Calculated properties

CdAsP [I212121] was studied in derived from HSE06, and from the study of doping limits (r2SCAN, against HSE06's band edges), where its doping-limit window width equals 1.53 eV.
Within derived from HSE06, and from the study of doping limits (r2SCAN+rVV10, against HSE06's band edges), orthorhombic KGe2N3 [Cmc21, No. 36] is found to have a doping-limit window width of 2.54 eV.